{"formula": "rhombohedral CaRh8Y3", "sg": "R3m, #160", "xc": "DFT (r2SCAN)", "net spin moment [μB/atom]": 0.0}
{"formula": "matlockite-type ClFSr", "sg": "P4/nmm, #129", "xc": "DFT (r2SCAN)", "net spin moment [μB/atom]": 0.0}
{"formula": "orthorhombic Ag10Al2Sr", "sg": "Immm, #71", "xc": "DFT (r2SCAN)", "net spin moment [μB/atom]": 0.0}
{"formula": "h-BN", "sg": "P63/mmc", "xc": "r²SCAN+rVV10", "net spin moment [μB/atom]": 0.0}
{"formula": "ThSiO4", "sg": "I41/amd", "xc": "hybrid DFT (HSE06)", "net spin moment [μB/atom]": 0.0}
{"formula": "monoclinic perovskite BiO3Sc", "xc": "r²SCAN+rVV10", "net spin moment [μB/atom]": 0.0}
{"formula": "monoclinic MgO7P2Sr", "sg": "P21/c, #14", "xc": "DFT (r2SCAN)", "net spin moment [μB/atom]": 0.0}
{"formula": "cubic B6Fe20Mg3", "sg": "Fm-3m, #225", "xc": "DFT (r2SCAN)", "net spin moment [μB/atom]": 1.6}
{"formula": "GdCrO3", "sg": "Pnma", "xc": "r²SCAN+U", "remark": "the magnetic order is undecided", "net spin moment [μB/atom]": 0.0}
{"formula": "monoclinic Cu2Fe5Li5O12", "sg": "C2, #5", "xc": "r²SCAN+U", "net spin moment [μB/atom]": 0.0}
{"formula": "Sr5(BO3)3I", "sg": "C2221", "xc": "PBE0", "net spin moment [μB/atom]": 0.0}
{"formula": "beta-GdH2", "xc": "DFT (r2SCAN)", "net spin moment [μB/atom]": 0.0}
{"formula": "tetragonal CrGaO6Te", "sg": "P42nm, #102", "xc": "r²SCAN+U", "net spin moment [μB/atom]": 0.0}
{"formula": "Th3B2C3", "sg": "P2/m", "xc": "DFT (PBEsol)", "net spin moment [μB/atom]": 0.0}
{"formula": "tetragonal H4Na2Pd", "sg": "I4/mmm, #139", "xc": "r²SCANh", "net spin moment [μB/atom]": 0.0}
{"formula": "CaLaC", "sg": "R3m", "xc": "DFT (r2SCAN)", "net spin moment [μB/atom]": 0.0}